Hf2NbV5S12 (P1, triclinic), +1.2% (001) biaxial strain
functional: MACE-MPA-0 (machine-learned potential)
lowest optical phonon at the zone centre (negative if imaginary): 38.60 cm⁻¹

cubic strontium difluoride
functional: HSE06+BSE
binding energy of the lowest direct exciton: 1.414 eV
energy of the lowest bright exciton: 7.747 eV
refractive index at 589 nm with excitons: 1.565
experimental value: refractive index = 1.4392 (at 546 nm, 288 K)